Simulation summary

bare Ru(0001), Cl atom (in Cl3Ti; bonded to Ti, and to Ru of the surface; one of 2 alike) of the adsorbed product of the step TiCl4 → TiCl3* + Cl*, coverage 0.99 per nm² / r2SCAN ΔSCF on r2SCAN+rVV10 geometries (remark: not checked against measurements; the product may have lower forms) / core-level Cl 2p3/2 binding-energy shift (relative to Cl bonded to Ti in gaseous TiCl4, after adding the adsorbate-free surface's work function) -2.25 eV / initial-state part of the Cl 2p3/2 shift (relative to Cl bonded to Ti in gaseous TiCl4, after adding the adsorbate-free surface's work function) 0.16 eV / final-state (screening) part of the Cl 2p3/2 shift (relative to Cl bonded to Ti in gaseous TiCl4, after adding the adsorbate-free surface's work function) -2.41 eV
reaction cyclo[CH(SiH3)CHCHCHCH]* → cyclo[CH(SiH2)CHCHCHCH]* + H* on Si-terminated CoSi2(111) / harmonic transition-state theory on RPBE//rev-vdW-DF2 (remark: DFT didn't follow the whole path; the reactant is unbound in this method, so this means little) / log10 of the forward rate constant in s⁻¹ (200 °C) 5.6 / log10 of the forward rate constant in s⁻¹ (300 °C) 6.9 / log10 of the forward rate constant in s⁻¹ (400 °C) 7.8
bare W(110), reaction [C2H3O2]* + Hf(OiPr)4 → OiPr* + [C2H3O2]Hf(OiPr)3* (Hf(OiPr)4 = tetraisopropoxohafnium) at a full inhibitor layer of acetic acid (bound by AcOH → C2H3O2* + ½ H2; 7.4 per nm²), 1.48 nm² cell, gas at 10 Pa / transition-state theory on optB88-vdW//r2SCAN+rVV10 (remark: not checked against measurements; from a constrained structure, not a true saddle; with estimated vibrations) / log10 of the rate constant of the reaction from the adsorbed state in s⁻¹ (250 °C) -58.0
hexagonal gallium mononitride (GaN) [No. 186], wurtzite, uniaxial strain perpendicular to the (10-10) plane, in-plane lattice parameters fixed / DFT-r2SCAN / longitudinal modulus (at small strain) 361 GPa
α-cristobalite SiO2(101) with 4.9 single Si-OH groups per nm², reaction O-H* + WF6 → O-WF5* + HF (first ligand exchange), 1.63 nm² surface cell / transition-state theory on r2SCAN+rVV10 (remark: this method missed its lab check on barriers) / log10 of the rate constant of crossing the barrier in s⁻¹ (from the adsorbed state, 300 °C) 4.6 / log10 of the rate constant of crossing the barrier in s⁻¹ (from the adsorbed state, 400 °C) 5.5
aqueous conversion of [Si(C7H4O3)(OH)3]⁻ (trigonal bipyramidal, singlet, ligand bound by 1 carboxyl O and 1 phenolic O) to [Si(C7H5O3)(OH)4]⁻ (trigonal bipyramidal, singlet, ligand bound by 1 phenolic O, protonated at carboxyl O), balanced by liquid water; ligand, in any protonation state: salicylate / PBE0-D3(BJ)/SMD//B3LYP-D4 with no outer waters (remark: not checked against measurements) / standard Gibbs energy change at 25 °C 29.3 kJ/mol
amorphous Al2O3 surface bearing 7.2 OH groups per nm², reaction O-H* + MoO2Cl2 → O-MoO2Cl* + HCl at a full inhibitor layer of 2,2,6,6-tetramethyl-3,5-heptanedione (enol) (bound by Hthd + OH* → C11H19O2* + H2O; 1.8 per nm²), less one molecule per cell,, 1.11 nm² supercell / HSE06-D3(BJ)//r2SCAN+rVV10 (remark: not checked against measurements; one patch of a glass that a learned potential made; the slab has a lower form) / transition-state energy (relative to the separated reactants) -1.06 eV / activation barrier (from the adsorbed state) 0.74 eV / reaction energy (from the separated reactants to the adsorbed products) -1.43 eV / reaction energy (from the separated reactants to the separated products) -1.01 eV
the reaction Al(CH3CH(CH2)CH3)Cl* → Al(CH3CH(CH2)CH3)* + Cl* on Al/Co-terminated CoAl(110) / RPBE//rev-vdW-DF2 (remark: this method puts whole depositions too far uphill) / reaction energy (each species adsorbed separately) -0.24 eV
first TS on the Si–Ge cleavage pathway for F⁻ attack on the SiGe model cluster SiH2(OH)-Ge(SiH3)3 in aqueous solution, 3 further explicit waters, etchant at 1 mol/L, associative path; at this point: Si-F forms / ωB97M-V/SMD//B3LYP-D4 / Si-Ge Wiberg bond order (bond to the leaving group) 0.90 / intrinsic atomic orbital charge on the central Si 0.98 e / intrinsic atomic orbital charge on the leaving Ge -0.33 e / Si-F Wiberg bond order (forming bond) 0.18
tetragonal GeSi3 [No. 115], interstitial lithium, ordered alloy / DD-RSH-CAM + a hydrogenic model with r2SCAN's band mass (remark: a lower state may be missing; this method missed its lab check) / transition level above valence band (+1/0) 0.87 eV / transition level below conduction band (+1/0) 0.03 eV
Zr4Al3 [P6/mmm], 0.2 at.% excess Al / RPBE + dilute-defect thermodynamics (remark: the same calculation in r2SCAN missed its lab check on diffusion in compounds) / effective activation energy at 300 °C of diffusion by the Al vacancy, formation plus migration (in the basal plane) 3.74 eV / effective activation energy at 300 °C of diffusion by the Zr antisite-vacancy pair, formation plus migration (in the basal plane) 6.67 eV / effective activation energy at 300 °C of diffusion by the divacancy, formation plus migration (in the basal plane) 5.47 eV
scandium and fluorine co-doped monoclinic HfO2 (P21/c) with cation-site and anion-site dopant fractions of 6.25% and 3.12% respectively, fully relaxed Hf30Sc2O62F2 supercell, one special quasi-random structure / r2SCAN+rVV10 (remark: not checked against measurements) / theoretical band gap (counting any defect levels) 4.61 eV
(0001)-oriented β-Si3N4 with surface concentrations of 6.0 × 10¹⁴ NH2/cm² and 6.0 × 10¹⁴ NH/cm², intact adsorbed TiI4, coverage 0.67 × 10¹⁴ cm⁻² / r2SCAN on r2SCAN+rVV10 geometries (remark: a bond of the surface opens) / shift of the vacuum level by the adsorbate (relative to the adsorbate-free surface) 2.17 eV
bare (10-10) face of hexagonal wurtzite ZnO, reaction Zn* + 2 iPrOH(g) → Zn vacancy holding 2 H + Zn(OiPr)2(g) at a top Zn atom (originally bonded to 3 O), 1.34 nm² surface cell / rev-vdW-DF2//r2SCAN+rVV10 (remark: r2SCAN+rVV10 missed its lab check on which materials etch) / overall reaction energy per atom removed 0.57 eV
Ir_Nb in a-NbN, averaged over sites / RPBE on r2SCAN geometries (remark: not checked against measurements; a learned potential made the glass; some hops end in hardly any well; some hops don't start from their lowest state; sites were chosen for an easy hop of the host's atom) / barrier to hop into a neighbouring Nb vacancy 1.15 eV
monoclinic hafnium zirconate (HfZrO4) [No. 7], missing hafnium atom next to interstitial hydrogen, polar orthorhombic phase, Hf and Zr in alternate (001) planes, charge -3, atom: O with 2 Zr at 2.04 to 2.16 Å and 1 Hf at 2.07 Å, 2.4 Å from the defect / HSE06 ΔSCF on r2SCAN geometries (remark: such values missed their lab check) / core-level O 1s binding-energy shift (relative to the same site in the perfect crystal) -1.21 eV / core-level O 1s binding-energy shift (relative to the mean over O's sites in the perfect crystal) -0.97 eV